1. Ba2FeVO6 (space group Pmm2): DFT (PBE) total magnetic moment per atom 0.4 μB/atom
2. cubic Mg₁₆EuAl₁₂ (space group I4̄3m, No. 217): PBE+U total magnetic moment per atom 0.2 μB/atom
3. rhombohedral Bi₂RuFeO₆ (space group R3, No. 146), -1.5% uniaxial deformation along [0001]: DFT-LDA total magnetic moment per atom 0.4 μB/atom
4. trigonal GdAlO₃ (space group P3m1, No. 156): PBE+D3(BJ) total magnetic moment per atom 1.4 μB/atom
5. cubic FeCo (space group Pm3̄m, No. 221), using the FePd cell parameters: DFT (PBE) total magnetic moment per atom 2.4 μB/atom; vs lab value: unstrained FeCo (ordered CsCl type, Pm-3m): saturation moment per atom = 2.5 μB (298 K, atomically ordered, approximate value)
6. tetragonal Sr₂NbRuO₆ (space group P4/mbm, No. 127): r2SCAN meta-GGA total magnetic moment per atom 0.1 μB/atom
7. rhombohedral CrFe₃O₆ (space group R3, No. 146): BLYP total magnetic moment per atom 0.2 μB/atom
8. spinel CdCr₂S₄, moments aligned ferromagnetically: DFT-LDA total magnetic moment per atom 0.9 μB/atom; vs lab value: CdCr2S4 (spinel, Fd-3m): saturation moment per atom = 0.793 μB (single crystal, 4.2 K, vapor transport grown)
9. Na4CrPtF12 (space group R-3m): r2SCAN meta-GGA total magnetic moment per atom 0.1 μB/atom
10. tetragonal MnCoNi₆ (space group P4/mmm, No. 123): revPBE total magnetic moment per atom 1.1 μB/atom
11. cubic Ti₆Co₈Ni₈Si₇ (space group Fm3̄m, No. 225): DFT (PBE) total magnetic moment per atom 0.0 μB/atom
12. orthorhombic Fe₃CoPdAu (space group Amm2, No. 38): r2SCAN meta-GGA total magnetic moment per atom 1.8 μB/atom
13. tetragonal CaMnPb₂ (space group I4̄m2, No. 119), biaxially strained by -1% in the (001) plane: DFT (PBE) total magnetic moment per atom 0.0 μB/atom
14. orthorhombic FeCoB₂ (space group Pmn2₁, No. 31): r2SCAN+rVV10 total magnetic moment per atom 0.3 μB/atom
15. CdMn5Se6 (space group C2/m), on the lattice of CdMn5Te6: DFT-LDA total magnetic moment per atom 1.8 μB/atom
16. trigonal ordered Mg₀.₅Cd₀.₅CuO₂ (space group P3m1, No. 156): DFT (PBEsol) total magnetic moment per atom 0.1 μB/atom
17. rhombohedral TlNdTe₂ (space group R3̄m, No. 166): WC total magnetic moment per atom 0.8 μB/atom
18. Co3Au3Sn2 (space group P-6m2): DFT (PBEsol) total magnetic moment per atom 0.4 μB/atom
19. trigonal Cr₄Sn₂CN (space group P3̄m1, No. 164): DFT (PBE) total magnetic moment per atom 0.4 μB/atom
20. KBa4V3O12 (space group Im-3m): PBE+U total magnetic moment per atom 0.0 μB/atom
21. rhombohedral RuCo₃Si₄ (space group R3, No. 146): DFT (PBE) total magnetic moment per atom 0.1 μB/atom
22. cubic MnO₂ (space group Pa3̄, No. 205): DFT (PBEsol) total magnetic moment per atom 1.0 μB/atom
23. PdMn (space group Pm-3m), on the lattice of HgMn: RPBE total magnetic moment per atom 0.0 μB/atom
24. orthorhombic W₂CrO₉ (space group Cmmm, No. 65), using the W₂MoO₉ cell parameters: DFT (PBE) total magnetic moment per atom 0.0 μB/atom
25. orthorhombic Rh₇Ni₂Zn₃C₃ (space group Pmma, No. 51): DFT (PBE) total magnetic moment per atom 0.1 μB/atom
26. rhombohedral SrTi₂ZrO₆ (space group R32, No. 155): DFT-LDA total magnetic moment per atom 0.1 μB/atom
27. cubic NaFeGeO₄ (space group P2₁3, No. 198): r2SCAN meta-GGA total magnetic moment per atom 0.0 μB/atom
28. monoclinic ZrVSe₄ (space group Pc, No. 7): RPBE total magnetic moment per atom 0.2 μB/atom
29. monoclinic AgCoSi₂O₆ (space group C2/c, No. 15): r2SCAN meta-GGA total magnetic moment per atom 0.4 μB/atom
30. rhombohedral Sc₂BiFeO₆ (space group R3, No. 146), +4.5% equibiaxial strain in (112̄0), other strain components zero: DFT (PBEsol) total magnetic moment per atom 0.5 μB/atom
31. monoclinic Co₂GeWO₇ (space group Cm, No. 8), using the Co₂SnWO₇ cell parameters: DFT (PBEsol) total magnetic moment per atom 0.5 μB/atom
32. Mn3Co3Sn2 (space group P-4m2), -2.4% biaxial strain in the (001) plane, other dimensions held: DFT (PBEsol) total magnetic moment per atom 1.3 μB/atom